Computed values

Cu2ZnSnS4 [I-42m], Hg substituting for Cu, 1 in 8 by r2SCAN meta-GGA => substitution energy 1.58 eV
hexagonal Ti3Sn, Mg(Sn) center, 1 in 6 by MACE-MPA-0 (machine-learned potential) => substitution energy 1.92 eV
Na [Im-3m], Bi substituting for Na, 1 in 32 by r2SCAN meta-GGA => substitution energy -1.34 eV
fct CoPt, Si(Pt) center, 1 in 16 by r2SCAN meta-GGA => substitution energy -0.24 eV
Ca2Ni4PAs3 [P-4m2], Se(P) center, 1 in 4 by DFT-LDA (remark: doubtful: it includes the strain energy of another functional's geometry) => substitution energy 0.38 eV
CaRu2P2 [I4/mmm], Mg(Ca) center, 1 in 5 by DFT (PBEsol) => substitution energy 1.40 eV
MgY6Ru5 [C2/m], Fe(Ru) center (site 3 of 3), 1 in 10 by MACE-MPA-0 (machine-learned potential) => substitution energy 1.07 eV
Cd2Zn5S7 [R3m], N(S) center (site 5 of 7), 1 in 21 by DFT (PBEsol) => substitution energy 3.37 eV
Mo9PtNiCu [P4mm], W substituting for Mo (next to 8 Mo and 4 Ni), 1 in 36 by r2SCAN meta-GGA => substitution energy 0.11 eV
epsilon-FeSi [P213], vanadium substitutional on Fe, 1 in 16 by SevenNet-0 (machine-learned potential) => substitution energy 0.26 eV
HgZn2S3 [R3m], Cu(Zn) center (site 1 of 2), 1 in 8 by MACE-MPA-0+D3(BJ) (machine-learned potential) => substitution energy 1.40 eV
MgIrP [Pnma], Al substituting for Mg, 1 in 8 by r2SCAN meta-GGA => substitution energy 1.15 eV